DFT results

r2SCAN+rVV10 run on a free-standing (010) film of 2 cation layers cut from polar orthorhombic (Pca21) Hf0.5Zr0.5O2, polar axis c, Hf and Zr in alternate planes, with 2 H2O taken up on each face per 27 Å² cell (remark: not checked against measurements) finished: ΔE vs. bulk m-phase (P21/c) and free H2O at 0 K = -39.5 meV per cation, parent-crystal ΔE vs. bulk monoclinic (P21/c) = 38.7 meV per cation